Computed values

We ran HSE06 on a Ga dangling bond (backed by three As) with added H near the interface of Al2O3 on In0.5Ga0.5As(110) (0.8 Å into the In0.5Ga0.5As from interface 2, the lower (110) face of In0.5Ga0.5As against Al2O3) (remark: one site in one model; a lower structure may be missing; not checked against measurements) and found that its binding energy (positive if bound) relative to interstitial H 8.0 Å into the In0.5Ga0.5As (Fermi level at the VBM of In0.5Ga0.5As) is 0.22 eV, its binding energy (positive if bound) relative to interstitial H 8.0 Å into the In0.5Ga0.5As (Fermi level at mid-gap of In0.5Ga0.5As) is 0.74 eV and its binding energy (positive if bound) relative to interstitial H 8.0 Å into the In0.5Ga0.5As (Fermi level at the CBM of In0.5Ga0.5As) is 1.26 eV.